First-principles data

crystal, space group, case, functional, formation energy with Fermi level in mid gap [eV]
orthorhombic CaY2O4 (calcium yttrium oxide), "Cmcm, orthorhombic", "point defect O_i, growth conditions most conducive to defect formation", r2SCAN with HSE06 band edges, 2.00